monoclinic Au$_2$Ag$_4$NaRbS$_4$ [#12]
functional: HSE06
remark: doubtful: the cell and its end members may not have kept one structure
energy of mixing from RbAg2AuS2 and NaAg2AuS2 in the C2/m structure: 7.681 meV/atom